First-principles data

Experiment gives Bi2K (Fd-3m) a = 9.5 Å (C15 (Cu2Mg type)). PBEsol gives Laves phase Bi2K a density of 7.295 g/cm3, an average nearest-neighbor distance of 3.517 angstrom, a lattice parameter a of 9.407 angstrom and an average distance from the K site to its 16 nearest neighbors of 3.943 angstrom.
HSE06 predicts that GaHfLiPt in F-43m has a density of 12.20 g/cm3, an average nearest-neighbor distance of 2.710 angstrom, a lattice parameter a of 6.259 angstrom and an average distance from the Hf site to its 8 nearest neighbors of 2.710 angstrom.